First-principles data

interstitial H in amorphous InGaZnO4 (cooled at 270 K/ps), mean over O sites bonded to 1 In + 2 Zn
functional: r²SCAN
remark: a learned potential made the glass; not checked against measurements
energy relative to the average O site (charge +1): -0.63 eV